First-principles data

CaAuSb (No. 216), temperature: 300 | a constant relaxation time in r2SCAN with spin-orbit coupling | Seebeck coefficient without doping at 300 K: -48 μV/K
praseodymium monophosphide (No. 225) | a constant relaxation time in r2SCAN with spin-orbit coupling | Seebeck coefficient without doping at 300 K: -4 μV/K | Seebeck coefficient with 10²⁰ electrons per cm³ at 300 K from the bands alone: -8 μV/K | Seebeck coefficient with 10²⁰ holes per cm³ at 300 K from the bands alone: -1 μV/K
K$_2$CdSn (No. 63), temperature: 300 | a constant relaxation time in r2SCAN | Seebeck coefficient without doping at 300 K: -122 μV/K
KCuZrTe3 (Cmcm), temperature: 300 | a constant relaxation time in r2SCAN with spin-orbit coupling | Seebeck coefficient without doping at 300 K: -37 μV/K
Hg3Te2S (Imm2), temperature: 300 | a constant relaxation time in r2SCAN with spin-orbit coupling | Seebeck coefficient without doping at 300 K: -39 μV/K